First-principles data

CuHg2BSe4 (#82); MACE-MPA-0+D3(BJ) (machine-learned potential); K_0: 65 GPa
Fe4MnCoPt2 (#187), superlattice, 1/1 stacking; PET-OMat-S (machine-learned potential); formation energy: 0.0 eV per atom
YCo2Si (#63); HSE; DOS within ~0.4 eV of E_F: 0.361 states/eV per atom
D022 niobium trialuminide; HSE; atomic volume: 16 Å^3/atom